Simulation summary

Crystal, System, Method, Remark, Barrier to reach the tetragonal phase [meV per formula unit]
polar orthorhombic (Pca21) ZrO2 with Y on 12.5% of the cation sites and compensating vacancies on 3.12% of the O sites, "(001) film at +2% biaxial strain, one quasi-random Zr28Y4O62 cell, uniform polarization reversal through the tetragonal structure", HSE06 on r2SCAN+rVV10 geometries, not checked against measurements; a more distorted form of the stress-free polar phase is lower; the tetragonal structure is distorted; the reversed state isn't stable, 3.0
polar orthorhombic Hf0.5Zr0.5O2 (space group 29) with cation-site Ba at 3.12% and compensating O vacancies on 1.56% of the O sublattice, "ε = +2% (biaxial), (111) film, Zr16Hf15BaO63 SQS supercell, uniform P reversal along the tetragonal-mediated path", r2SCAN+rVV10, not checked against measurements; the tetragonal structure is distorted; the reversed state isn't stable, 37.9